{"compound": "amorphous Al2O3 with 7.2 F per nm²", "system": "surface Al atom (bonded to 2 F and 2 O; 2.4 Å below the surface's top heavy atom)", "method": "r2SCAN ΔSCF on r2SCAN+rVV10 geometries", "remark": "its lab check passed, but had no case like this; one small patch, and a learned potential made the glass; the surface is metastable, as it has a lower form; its calibration, in a metal, may not carry over", "Al 2p3/2 CEBE (vs. vacuum, calibrated to one measured line) [eV]": 81.94}
{"compound": "h-BN-like bulk AlN (layers kept flat) with 16.7 cat.% In filling consecutive basal planes one at a time", "system": "σ = 0, Al40In8N48 supercell", "method": "PBEsol", "remark": "not checked against measurements", "total energy relative to the wurtzite structure [meV per formula unit]": 288.7}
{"compound": "TiRuGe", "space_group": "Ima2", "system": "r2SCAN structure, axes c < a < b", "method": "r2SCAN+SOC + Boltzmann transport with a constant mean free path", "remark": "the same calculation in r2SCAN missed its lab check; so anisotropic that a polycrystal's value can lie far from the mean", "Hall carrier density at 295 K from the absolute value of the average Hall coefficient [×10²² cm⁻³]": 3.70, "Hall-effect mobility at 295 K per nm of carrier mean free path [cm²/Vs]": 0.396}
{"compound": "Zn-doped zincblende GaN (6.25% cation substitution) with charge-compensating vacancies on 2.08% of the N sites", "system": "fully relaxed Ga45Zn3N47 supercell, one special quasi-random structure", "method": "r2SCAN+rVV10", "remark": "not checked against measurements", "total energy relative to the wurtzite structure [meV per formula unit]": 1.4}
{"compound": "Pca2_1 HfO2 (100) slab in vacuum (6 cation layers)", "system": "polar axis c, 1×2 cell, bare, doped with 1 La for Hf and 1 interstitial H per 51 Å² cell, dopants in the outermost cation layer", "method": "LDA on r2SCAN+rVV10 geometries", "remark": "the same calculation in r2SCAN+rVV10 missed its lab check; the doped film is only metastable; the doped film is only metastable with the dopants in the middle", "segregation energy relative to the film center (negative if favorable) [eV per La]": -2.673}
{"compound": "B2Ru5Ta3", "space_group": "P4/mbm, No. 127", "system": "r2SCAN-relaxed structure", "method": "r2SCAN", "average Fermi velocity [×10⁵ m/s]": 5.75}
{"compound": "the aqueous cleavage of the Si-O bond of Si(OSiH3)(OH)2-OSiH3 (a cluster model of SiO2) by water (helped by HF)", "system": "3 further explicit waters, etchant at 1 mol/L, associative path", "method": "r2SCAN-D4/SMD//B3LYP-D4", "remark": "this method missed its lab check; the change with temperature is unreliable", "decadic logarithm of the Eyring–Polanyi rate per bond in s⁻¹ at 80 °C with etchant at 1 mol dm⁻³": -1.2}
{"compound": "polar orthorhombic HfO2 (space group Pca2_1) with 12.5% of the cations replaced by Ga and 12.5% by Ta", "system": "fully relaxed Hf24Ga4Ta4O64 supercell, one special quasi-random structure", "method": "r2SCAN+rVV10", "theoretical density [g/cc]": 10.039, "effective polar optical phonon frequency [cm-1]": 292}